Simulation summary

La3Ni2Ge4 in C2/m; r2SCAN; main component Vzz of the EFG tensor at Ni: 3.07 ×10²¹ V/m²; Ni-site field-gradient asymmetry parameter: 0.74; magnitude of e²qQ/h at the Ni site: 12.0 MHz; max. NQR freq. (Ni): 6.55 MHz